Computed values

Within rev-vdW-DF2, the (11-20) surface of Sc2InS (R3m) (5.3 Å film) is found to have a calculated band gap of 0.00 eV.
the Cd2 O1 Se1(1 0 0) surface (No. 62) (6.0 Å slab) was studied in HSE03, where its calculated band gap equals 1.11 eV.
The (0001) surface of NaMnCl3 (R-3) (12.3 Å film) was studied in r2SCAN, where its calculated band gap equals 3.38 eV.
Within HSE06, Cl3 K1 (No. 2) is found to have a calculated band gap of 3.98 eV.
Within HSE06, the (11-20) surface of Nb4B2SnGe (P-6m2) (6.5 Å film) is found to have a calculated band gap of 0.00 eV.
Ni1 Pd5 (No. 12) was studied in HSE06, where its calculated band gap equals 0.00 eV.
Within r2SCAN, L12 YbIn₃ is found to have a calculated band gap of 0.00 eV.
Within HISS+SOC, the antifluorite K₂IrBr₆(1 1 1) surface (17.6 Å slab) is found to have a calculated band gap of 0.00 eV.
Within PBEsol, In1 O1 Sr3 (No. 194) is found to have a calculated band gap of 0.00 eV.
Within r2SCANh, Ba3Hf2O7 (I4/mmm) is found to have a calculated band gap of 4.99 eV.
the O2 Rb1 Sc1(1 1 0) surface (No. 122) (10.5 Å slab) was studied in HISS, where its calculated band gap equals 4.59 eV.
Within HSE06, a (101̄1)-oriented film of Cr8 Ru5 (≈8 Å thick, Cr → Ta substitution at the outermost Cr sites) is found to have a calculated band gap of 0.00 eV.
Within HSE06, the Br6 Na3 Sc1(0001) surface (No. 163) (19.4 Å slab) is found to have a calculated band gap of 4.57 eV.
The (001) surface of Mg2PdSn2 (I41/amd) (9.8 Å film) was studied in HISS, where its calculated band gap equals 0.00 eV.
Within HSE06, Cl6 Cs1 V1 (No. 216) is found to have a calculated band gap of 2.16 eV.
Within HSE03, the Co1 Ni1 Si1(1 1 0) surface (No. 62) (8.8 Å slab) is found to have a calculated band gap of 0.00 eV.
A (001)-oriented film of Br6 Tl2 Zr1 (thickness ≈ 12 Å, indices referred to the ordered cell, Cl substituted for the outermost Br) was studied in HSE06, where its calculated band gap equals 3.58 eV.
Within HSE06, the Ni2 Si2 Y3(1 0 0) surface (No. 71) (6.0 Å slab) is found to have a calculated band gap of 0.00 eV.
When bulk Ge1 Te1 (amorphous) is measured, the optical gap is 0.7 eV (298 K, Tauc extrapolation, optical absorption). Within LDA, a free-standing 2D crystal of Ge1 Te1 (No. 19) (2 layers thick) is found to have a calculated band gap of 0.69 eV.
the Au1 Si2 Y2(1 0 0) surface (No. 127) (13.6 Å slab) was studied in v2-sregTM, where its calculated band gap equals 0.00 eV.
Within HSE06, the Cr2 V3 W6(1 1 0) surface (No. 12) (4.2 Å slab) is found to have a calculated band gap of 0.00 eV.
Within HSE06, the Al3 Cu1 Pt4(1 0 0) surface (No. 69) (5.9 Å slab) is found to have a calculated band gap of 0.00 eV.
the Al1 V3 W2(1 1 0) surface (No. 123) (8.8 Å slab) was studied in HISS, where its calculated band gap equals 0.00 eV.
Ag1 Ga2 Na1 Te4 (No. 121) was studied in PBEsol0, where its calculated band gap equals 1.42 eV.